Computed values

NH₂/NH-terminated β-Si₃N₄(0001) (6.0 and 6.0 nm⁻², respectively), reaction N-H* + SiH3(NiPr2) → N-SiH2(NiPr2)* + H2 (first ligand exchange), cell area 1.50 nm²; r2SCAN+rVV10; final-state Si–N bond length (new bond) 1.70 Å